## gold, slab model of the (001) surface, about 10 Å thick, with Pt for the outermost Au
DFT-LDA results
work function: 6.18 eV

## Hf1 Se1 Te1 [#156], free-standing 2D crystal, 1 layer
DFT (PBEsol) results
work function: 4.84 eV

## Ag3 Au1, slab model of the (111) surface, about 9 Å thick, with Sn for the outermost Au
DFT (PBEsol) results
work function: 4.39 eV

## (0 1 0)-oriented Ge1 Nb2 S1 surface [#44], 6.9 Å film
DFT (PBE) results
work function: 4.51 eV

## (1 0 0)-oriented Ag3 Pd1 surface [#139], 10.3 Å film
DFT-LDA results
work function: 4.93 eV

## NbSeTe [P63mc], sheet, 1 layer
PBE+D3(BJ) results
remark: doubtful
work function: 5.23 eV

## (1 1 1)-oriented diiridium phosphide surface [#225], 16.1 Å film
DFT (PBE) results
work function: 4.99 eV

## (1 0 0)-oriented Nb1 O4 Ti1 surface [#119], 3.9 Å film
RPBE results
work function: 3.61 eV

## (1 1 0)-oriented Co1 Ru1 Ta2 surface [#123], 6.4 Å film
DFT (PBEsol) results
remark: not the ground state
work function: 4.57 eV

## Cu1 O2 Sn1 [#99], free-standing 2D crystal, 2 layers
PBE+D3 results
remark: doubtful
work function: 4.99 eV

## WMoSi4 [Cmmm], (100) surface, 9.0 Å film
DFT (PBEsol) results
work function: 4.35 eV

## molybdenum digermanide, slab model of the (001) surface, about 12 Å thick, with As for the outermost Ge
DFT (r2SCAN) results
work function: 4.82 eV

## (11-20)-oriented Al4 Cu1 Ru1 surface [#166], 4.1 Å film
DFT (PBE) results
work function: 4.33 eV

## Au1 Pd1, slab model of the (001) surface, about 12 Å thick ({111} on the underlying cubic axes), with Ni for the outermost Pd
DFT (PBEsol) results
work function: 5.26 eV

## ordered NiGe0.5Si0.5, slab model of the (001) surface, about 12 Å thick (on the ordered crystal's own axes), with Hf for the outermost Ge
DFT (r2SCAN) results
work function: 3.41 eV

## tantalum trialuminide, slab model of the (100) surface, about 8 Å thick
DFT (PBE) results
work function: 4.35 eV

## (10-10)-oriented C1 N1 Ti2 surface [#166], 5.2 Å film
DFT-LDA results
work function: 4.14 eV

## (1 0 0)-oriented O4 Ti1 W1 surface [#119], 7.8 Å film
DFT-LDA results
work function: 4.19 eV

## (0 1 0)-oriented Pt1 Ru5 surface [#59], 6.4 Å film
DFT (PBEsol) results
work function: 5.36 eV

## (1 0 0)-oriented Ca1 Ga3 Si1 surface [#107], 6.8 Å film
DFT (PBE) results
work function: 3.95 eV

## Ca4P2O [I4/mmm], (100) surface, 6.8 Å film
PBE+D3(BJ) results
work function: 3.03 eV

## Sc2 Se1 Te2, Ge incorporated on the Sc sublattice (Ge_Sc) (3-fold site) in a sheet, 12.5% Ge
DFT (PBEsol) results
remark: doubtful
work function: 5.79 eV

## (0 0 1)-oriented tantalum surface [#223], 8.5 Å film
DFT (PBEsol) results
work function: 3.79 eV
observed: Ta (Im-3m): work function = 4.15 eV (single crystal, (001) face)

## (11-20)-oriented delafossite PtCoO2 surface, 5.6 Å film
DFT (PBEsol) results
work function: 4.92 eV